The band of the O-H stretch of OH bonded to Si (2 modes per cell) at the reacting site before the step O-H* + SiMe2(NMe2)2 → O-SiMe(NMe2)2* + CH4 on (101) surface of α-cristobalite SiO2 with 4.9 Q³ silanols/nm² (in-plane cell area of 1.6 nm²) was studied in PBEsol (remark: such values missed their lab check in r2SCAN+rVV10), where its mean harmonic wavenumber weighted by IR intensity equals 3588 cm-1. interstitial H in amorphous Ga-Zn oxide (Ga:Zn = 1:2) (156-atom sample no. 2) was studied in HSE06 (remark: a learned potential made the glass; the activation energy is too high, to judge by measurements), where its long-range Em from the lowest-energy site in the +1 charge state equals 1.60 eV. Within HSE06 on r2SCAN+rVV10 geometries, a substrate-free HfO2 film 8 cation layers thick, cut parallel to the (112) plane of the tetragonal P42/nmc crystal (indexed using lattice parameters 3.6, 3.6 and 5.2 Å, applied biaxial strain of +3%, nothing adsorbed) (remark: not checked against measurements; the film left that phase as it relaxed, and what it became depends on the search; the k-mesh can miss a band edge) is found to have an ionisation energy I (mean of top and bottom faces) of 7.84 eV, a mean electron affinity of the two faces of 1.71 eV and a computed VBM–CBM gap (counting any surface states) of 6.13 eV. Within r2SCAN+rVV10, the reaction Cl* + H* → HCl(g) (recombinative desorption) at neighbouring atoms of two dimers in one row (Ge-Cl and Ge-H) on otherwise clean Ge(001)-2×1 under −3.0% in-plane strain (A = 2.41 nm² per surface cell) (remark: a state with two lone dangling bonds may have a lower, spin-polarized form) is found to have a zero-point energy correction to the reaction energy to the separated products of -0.05 eV.